We ran r²SCAN+rVV10 on a single Co adatom on one layer of pseudomorphic Zn on Cu(111) (remark: not checked against measurements; the added element's arrangement is assumed) and found that its Ed (hopping, easiest direction) is 0.045 eV.